{"compound": "scheelite-type CaMoO4", "space_group": "I41/a", "system": "Zn substituting for Mo, 1 in 4", "method": "PBEsol", "remark": "doubtful: it relaxed to a cell whose proportions differ from the given one's by over 8%", "substitution energy [eV]": 11.03}
{"compound": "scandium bismuth arsenide (Sc4BiAs2)", "space_group": "P21/m", "system": "Sn_Bi, 1 in 4", "method": "optB88-vdW", "remark": "doubtful: it includes the strain energy of another functional's geometry", "substitution energy [eV]": 0.22}
{"compound": "2H-NbSe2", "space_group": "P63/mmc", "system": "Sb_Se, 1 in 36", "method": "HSE06+D3(BJ)", "remark": "doubtful: the cells may differ in a second way, such as a distortion that only some of them made, so their differences needn't come from the stated change", "substitution energy [eV]": 1.42}
{"compound": "Ta-V-Mo compound TaVMo6", "space_group": "P4/mmm", "system": "Sc_Ta, 1 in 4", "method": "r²SCAN+SOC", "substitution energy [eV]": 1.03}
{"compound": "ordered In0.125Ga0.875N", "space_group": "Pm", "system": "O_N (site 7 of 8), 1 in 16", "method": "MACE-MPA-0 (machine-learned potential)", "substitution energy [eV]": -1.87}
{"compound": "Al3B2Ga3P8", "space_group": "R3m", "system": "As_P (site 1 of 8), 1 in 24", "method": "r²SCAN+D3(BJ)", "substitution energy [eV]": 0.06}
{"compound": "Sr-Al-Sn compound Sr2Al3Sn", "space_group": "R-3m", "system": "Na_Sr, 1 in 8", "method": "SG4", "substitution energy [eV]": 1.09}
{"compound": "sulvanite-type Cu3Se4V", "system": "Zn_Cu, 1 in 12", "method": "LDA", "remark": "doubtful: it includes the strain energy of another functional's geometry", "substitution energy [eV]": 0.36}
{"compound": "ordered Ba0.5Ca0.5Au", "space_group": "P4/mmm", "system": "Zr_Ca, 1 in 8", "method": "r2SCAN", "substitution energy [eV]": 0.97}
{"compound": "chalcopyrite AgAlTe2", "system": "Hf_Ag, 1 in 10", "method": "PBEsol", "remark": "doubtful", "substitution energy [eV]": 2.42}
{"compound": "ZrMoN2", "space_group": "P-6m2", "system": "F substituting for N (next to 3 Mo and 2 Zr), 1 in 16", "method": "rMS-RPBEl", "remark": "doubtful: it includes the strain energy of another functional's geometry", "substitution energy [eV]": -2.64}
{"compound": "barium manganese oxide (Ba2MnO3)", "space_group": "C2/c", "system": "Rb_Ba (site 2 of 2), 1 in 8", "method": "r2SCAN", "remark": "not the ground state", "substitution energy [eV]": 1.94}
{"compound": "MoNb2Se2Te4", "space_group": "P3m1", "system": "Cl_Se (site 1 of 2), 1 in 8", "method": "HSE06", "remark": "doubtful: it includes the strain energy of another functional's geometry", "substitution energy [eV]": 0.67}
{"compound": "CaN6", "space_group": "Fddd", "system": "Se substituting for N (2-fold site), 1 in 36", "method": "HSE06", "substitution energy [eV]": 3.81}
{"compound": "CdP2Si chalcopyrite", "system": "vanadium replacing Cd, 1 in 10", "method": "HSE06", "remark": "doubtful: it includes the strain energy of another functional's geometry", "substitution energy [eV]": -0.38}
{"compound": "W-Mo-Al compound W2MoAl8", "space_group": "C2/m", "system": "Hg_Al (next to 7 Al and 5 W), 1 in 24", "method": "LDA", "remark": "doubtful: it includes the strain energy of another functional's geometry", "substitution energy [eV]": 1.28}
{"compound": "Ti-Al compound Ti2Al", "space_group": "I4/mmm", "system": "Zn_Al, 1 in 9", "method": "r2SCAN", "substitution energy [eV]": 0.30}
{"compound": "Cd3Zn5S5Se3", "space_group": "Cm", "system": "P substituting for Se (next to 2 Cd and 2 Zn), 1 in 6", "method": "PBEsol", "substitution energy [eV]": 1.79}
{"compound": "double perovskite AlO6Sr2Ta", "space_group": "Fm-3m", "system": "Cr_Ta, 1 in 4", "method": "PBEsol", "substitution energy [eV]": 5.06}
{"compound": "Pb3S2Se", "space_group": "C2/c", "system": "I_Se, 1 in 6", "method": "r²SCAN+rVV10", "remark": "doubtful", "substitution energy [eV]": 0.32}
{"compound": "As4Ga8P3Sb", "space_group": "Pm", "system": "Se_As (site 2 of 4), 1 in 8", "method": "PBEsol+D3(BJ)", "remark": "doubtful: it includes the strain energy of another functional's geometry", "substitution energy [eV]": 0.26}
{"compound": "wurtzite SeZn", "space_group": "P63mc", "system": "C_Zn, 1 in 18", "method": "HSE06", "remark": "doubtful: it includes the strain energy of another functional's geometry", "substitution energy [eV]": 7.06}
{"compound": "Mg-In compound Mg4In3", "space_group": "P63/m", "system": "Pb_Mg (next to 9 In and 3 Mg), 1 in 16", "method": "HSE06", "remark": "doubtful", "substitution energy [eV]": 0.41}
{"compound": "ordered Mg0.5Hg0.5S", "space_group": "P1", "system": "Zn_Mg (site 1 of 2), 1 in 8", "method": "HSE06", "substitution energy [eV]": 1.25}
{"compound": "Cd5HgS4Te2", "space_group": "P1", "system": "Cl_S (site 3 of 4), 1 in 16", "method": "r²SCAN+SOC", "remark": "doubtful: it includes the strain energy of another functional's geometry", "substitution energy [eV]": 0.24}
{"compound": "copper gallium aluminum selenide (Cu4Ga3AlSe8)", "space_group": "P1", "system": "P_Se (site 4 of 8), 1 in 16", "method": "PET-OMat-S (machine-learned potential)", "substitution energy [eV]": 0.69}
{"compound": "titanium sulfide (TiS)", "space_group": "P-6m2", "system": "O_S, 1 in 18", "method": "MACE-MPA-0 (machine-learned potential)", "substitution energy [eV]": -0.54}
{"compound": "Ca-Mg-Pd compound CaMg2Pd9", "space_group": "P4/mmm", "system": "Au_Pd (site 3 of 4), 1 in 18", "method": "BLYP", "remark": "doubtful: it includes the strain energy of another functional's geometry", "substitution energy [eV]": -0.16}
{"compound": "Y-Ru-Al compound YRuAl11", "space_group": "C2/m", "system": "Lu_Y, 1 in 4", "method": "PBEsol", "substitution energy [eV]": 0.44}
{"compound": "magnesium palladium antimonide (MgPd2Sb)", "space_group": "Fm-3m", "system": "Sn_Sb, 1 in 8", "method": "HSE06", "substitution energy [eV]": -0.20}
{"compound": "CSi4", "space_group": "I41/amd", "system": "P_Si (next to 2 C), 1 in 40", "method": "HSE06", "substitution energy [eV]": 0.74}
{"compound": "AlAs2Ga3P2", "space_group": "P-4m2", "system": "Be_Al, 1 in 4", "method": "mBEEF", "remark": "doubtful: it includes the strain energy of another functional's geometry", "substitution energy [eV]": 1.51}